optB86b-vdW predicts that W4As3Te2Cl3 (space group Pm) (remark: doubtful: it includes the strain energy of another functional's geometry) has a formation energy of -0.09 eV per atom.